HSE06 gives a neutral vacancy on the La sublattice (next to 2 P, 3 S and 1 Si) in La6SiP2S3 (C2/m) (36-atom cell, from the pure elements) (remark: doubtful: it includes the strain energy of another functional's geometry) a formation energy of 4.33 eV.
SCAN+rVV10 predicts that F incorporated on the O sublattice (next to 2 Ti) in Sr3ScTi2O9 (strontium scandium titanium oxide) (P-3m1) (1 in 18) has a density of states within about 0.4 eV of the Fermi level of 0.283 states/eV per atom.
r2SCAN predicts that the Pd2AsTe (11-20) surface (P-6m2) (6.0 Å film) has a surface energy of 0.58 J/m2.
HSE06 predicts that the intermetallic NbFe2In (110) surface (Fm-3m) (6.4 Å film) (remark: doubtful: this k-mesh is coarse for a metal) has a work function of 4.67 eV.
PBEsol gives the marcasite-type nickel diselenide (001) surface (Pnnm) (9.1 Å film) a density of states within about 0.2 eV of the Fermi level of 0.696 states/eV per atom.
HSEsol predicts that W2CoRuCu3Ni (C2/m) has a magnetic moment of 0.51 μB/atom.
r2SCAN+SOC predicts that intermetallic MgY2Pd3Al4 (P-4m2) has a density of states within about 0.4 eV of the Fermi level of 0.545 states/eV per atom.
MS-PBEl predicts that the (110) surface of Ti2NbIn (Fm-3m) (4.6 Å film) has a density of states within about 0.2 eV of the Fermi level of 1.342 states/eV per atom.
HISS gives the intermetallic Zn2Al7 (10-10) surface (P-31m) (16.9 Å film) (remark: doubtful) a density of states within about 0.2 eV of the Fermi level of 0.323 states/eV per atom.
r2SCAN predicts that Bi substituting for Cu (site 1 of 3) in Cu2C3S3 (P-1) (12.5% Bi) has a lattice constant a of 3.950 Å, a lattice constant b of 8.351 Å, a lattice constant c of 8.451 Å, a mean distance from the doped site to its 4 nearest neighbours of 2.715 Å and a change in volume per atom of 3.389 %.
HSE06 gives Sn incorporated on the Zr sublattice in zirconium disilicide (C2/c) (1 in 10) a density of states within about 0.4 eV of the Fermi level of 0.184 states/eV per atom.
r2SCAN+rVV10 gives intermetallic ScCr5 (C2/m) a density of states within about 0.4 eV of the Fermi level of 0.898 states/eV per atom.
r2SCAN gives RbTl4AgO2S (P4/mmm) a density of 6.899 g/cm³, a mean distance to the nearest neighbour of 2.546 Å, a lattice constant a of 5.138 Å, a lattice constant c of 9.799 Å, a mean distance from Rb to its 2 nearest neighbours of 2.881 Å and a mean distance from Tl to its 2 nearest neighbours of 2.624 Å.
r2SCAN predicts that W2B3 (Imm2) has a density of states within about 0.4 eV of the Fermi level of 0.257 states/eV per atom.
r2SCAN predicts that a neutral vacancy on the Sc sublattice in intermetallic LaScPd6 (P4/mmm) (32-atom cell, from the pure elements) has a formation energy of 5.07 eV.
HSE06 gives the (001) surface of Hf2V2C3 (C2/m) (10.0 Å film) a theoretical band gap of 0.00 eV.
HSE06 gives Y incorporated on the La sublattice (15-fold site) in intermetallic La4Pd2Sn5 (C2/m) (1 in 12) a density of states within about 0.4 eV of the Fermi level of 0.389 states/eV per atom.
rev-vdW-DF2 gives the (010) face of SnHg3Se4 (tin mercury selenide) (Pmn21) (15.0 Å film) an ionization potential of 4.68 eV.
r2SCAN predicts that As incorporated on the Se sublattice (5-fold site) in barium triselenide (Cmcm) (1 in 24) has a net spin moment of the cell of 1 μB and a largest spin moment on one atom of 0.304 μB.
HSE06 gives the (110) surface of NbPdGa (I4mm) (6.1 Å film) (remark: doubtful: it includes the strain energy of another functional's geometry) a surface energy of 1.87 J/m2.
PET-MAD-S 1.6 (machine-learned potential) gives Cd2Sn2BiSb3 (C2) a bulk modulus of 40 GPa.
r2SCAN gives a neutral O vacancy (4-fold site) in CsFeMo2O8 (P-3) (36-atom cell) (remark: not the ground state; doubtful) a net spin moment of the cell of 13 μB.
r2SCAN predicts that neutral H in an interstitial position in intermetallic Zn7Al (C2/m) (32-atom cell) has a largest shift of a host atom of 0.163 Å.
HSE06 predicts that the (001) face of PdNi4S8 (palladium nickel sulfide) (F-43m) (9.4 Å film) (remark: doubtful: it includes the strain energy of another functional's geometry) has a surface energy of 0.41 J/m2.